First-principles data

formula & case & method & remark & result \\
\hline
bare Mo(110) & band of the antisymmetric deformation of CH3 bonded to Mo and Si (mixed with the umbrella of CH3 bonded to Mo and Si; the lower in wavenumber of 2 such; one mode per cell) at the reacting site after the step SiHMe3 → SiMe3* + H*, 1.1 nm² cell & r²SCAN+rVV10 & the product may have lower forms & weight of the assigned motion in the band 76 % \\
diamond (Fd-3m) with B on 0.781% of the C sites (1.4×10²¹ cm⁻³) & periodic array of neutral dopants, at the undoped r2SCAN lattice, no spin-orbit coupling & TASK on r²SCAN geometries & the same calculation in HSE06 missed its lab check & hole conductivity effective mass 0.457 m_e; unscreened plasma frequency 2.04 eV \\
monoclinic hafnium dioxide & substitutional N impurity at the O site paired with a substitutional Ti impurity at the Hf site, charge +2, spin 1/2, on the O site with 3 Hf at a mean 2.08 Å, about C1 symmetry, nucleus: Ti with 6 O at 1.92 to 2.26 Å and 1 N at 2.01 Å, part of the defect, 2.01 Å from the atom with the most spin & r²SCAN on HSE06 geometries & transition-metal guests' couplings missed their lab check; much of the isotropic part may be the PAW potential's error; the orbital term is left out, and may be large; in a test radical the isotropic part was over 25% off the all-electron value & isotropic hyperfine parameter a for ⁴⁷Ti 3.39 MHz \\
diffusion of the pair of substitutional Nb and a vacancy on Ni sites along the Σ5 (310)[001] symmetric tilt grain boundary in CsCl-type NiAl & - & PBEsol & not checked against measurements & energy change on moving the defect from bulk NiAl to the boundary (negative if energetically favourable) -2.20 eV \\
bare Ru(0001) & band of the antisymmetric Ti-N stretch of N bonded to two C, Ru and Ti (mixed with the skeletal bend at N bonded to two C, Ru and Ti; one mode per cell) at the reacting site after the step Ti(NMe2)4 → Ti(NMe2)3* + NMe2*, 1.0 nm² cell & PBEsol & such values missed their lab check in r2SCAN+rVV10; the product may have lower forms & harmonic frequency ω 523 cm⁻¹ \\
reaction SiH3N(CH3)2* → N(CH3)2* + SiH3* on Ru/Si-terminated CsCl-type RuSi(110) precovered with 7.2 Cl per nm² & periodic surface cell of 0.97 square nanometres & harmonic transition-state theory on optB88-vdW//rev-vdW-DF2 & the same calculation in rev-vdW-DF2 missed its lab check on clean surfaces' barriers; the barrier may be too high, as the path starts above the reactants' lowest state; the layer rearranges into a higher form than its reference, and a lower one may exist; only an estimate, as no saddle converged; may be too fast, as any rise to the separated fragments isn't counted & decadic logarithm of the reactive sticking coefficient at 300 °C in the absence of blocking by the layer -22.6 \\
wurtzite ZnO alloyed with Ca at 25% of the cation sites & film orientation (0001), +2% biaxial strain, single quasi-random Zn$_{36}$Ca$_{12}$O$_{48}$ supercell, lowest unconstrained path located for switching 48 formula units & HSE06 on r²SCAN+rVV10 geometries & - & calculated band gap E$_{g}$ (at the transition state) 3.17 eV \\
CH$_{3}$O(ads) → HCHO(ads) + H(ads) on the Ir(100) surface & - & rev-vdW-DF2 & this method missed its lab check & forward activation barrier from the adsorbed reactant 0.59 eV \\